Calculated properties

Compound	Space group	System	Functional	Remark	Result
Mg$_{2}$ZrAu	I4/mmm	-	r²SCAN+rVV10	doubtful: it includes the strain energy of another functional's geometry	ΔH$_{f}$ -0.32 eV/atom
In$_{3}$PAs$_{2}$	Imm2	biaxially strained by -0.8% in the (001) plane	DFT (PBEsol)	-	volume per atom 27.1 A^3/atom
Ag$_{3}$POTe$_{3}$	Cm	-	SCAN	doubtful: it includes the strain energy of another functional's geometry	ΔH$_{f}$ -0.25 eV/atom
ordered Cd$_{0.8}$Hg$_{0.2}$Se	I4/mmm	-	PET-OMat-S (machine-learned potential)	-	volume per atom 23.9 A^3/atom
BeHg4Se5	I-4	-0.8% biaxial strain in the (100) plane	PET-OMat-S (machine-learned potential)	-	strain energy 0.615 meV per atom; mean in-plane normal stress in the tension-positive convention -0.458 GPa
CuNi	Pmma	with the lattice vectors of CuPt	DFT (r2SCAN)	-	isotropic Poisson ratio (VRH) 0.240; longitudinal sound velocity v$_{l}$ (polycrystalline) 3.521 km/s; polycrystalline transverse sound velocity 2.060 km/s; Θ$_{D}$ (elastic) 285.9 K
Ni3Sn2Sb	Cmcm	-	DFT (r2SCAN)	-	lattice constant a 11.87 Å; b-axis length 6.819 Å; c-axis length 5.040 Å; mass density 8.717 g/cc; average nearest-neighbor distance 2.558 Å
Nb4Cu3	P6/mmm	-	SCAN+rVV10	doubtful: the cell isn't fully relaxed	density of states N(E) averaged over approximately E$_{F}$ ± 0.2 eV 0.818 states/eV per atom
TiCuB	R3m	-	AM05	doubtful: it includes the strain energy of another functional's geometry	structural energy difference relative to the P-3m1 form 6.63 meV per atom
Ac$_{2}$HfN$_{2}$S$_{2}$	I4/mmm	+1.5% strain applied along the [001] axis	hybrid DFT (HSE06)	-	computed E$_{g}$^dir 2.029 eV; hole effective mass m$_{h}$* harmonically averaged over directions 0.376 m₀; strain energy 1.890 meV per atom; tension-positive uniaxial stress 2.035 GPa
C$_{20}$H$_{16}$	P-1	P = 1.5 GPa	HSE06+D3	-	computed energy band gap 3.70 eV
Sc$_{3}$Hf$_{2}$ZrRu$_{3}$Ir$_{3}$	Imm2	biaxially strained by -2.25% in the (010) plane	MACE-MPA-0 (machine-learned potential)	-	volume per atom 16.6 A^3/atom
Al$_{2}$NP	R3m	-	rSCAN	doubtful: it includes the strain energy of another functional's geometry	ΔH$_{f}$ -0.85 eV/atom
Fe$_{4}$Pd$_{4}$Pt$_{5}$	I4/m	-	DFT (PBEsol)	-	lattice constant a 9.717 Å; c-axis length 3.849 Å; mass density 14.85 g/cc; average nearest-neighbor distance 2.617 Å
Cd2SnO4	Fddd	-	MACE-MPA-0 (machine-learned potential)	-	min. optical phonon freq. at Γ (imag. as negative) 41.02 cm^-1
BaSrZn$_{2}$Sn$_{2}$	P-3m1	-	DFT (LDA)	doubtful: it includes the strain energy of another functional's geometry	ΔH$_{f}$ -0.53 eV/atom